Simulation summary

Formula, Symmetry, Functional, Magnetization M [Bohr magnetons per atom]
rhombohedral Pt4Si7, R-3m, r2SCAN, 0.00
orthorhombic Al2BiLaO6, Cmc2_1, r2SCAN, 0.00